DFT results

rhombohedral AsGa5P4 (R3m)
functional: MS0
formation energy per atom: -0.42 eV atom⁻¹

cubic AuPSr2 (Fm-3m)
functional: SOGGA
computed minimum direct band gap: 0.860 eV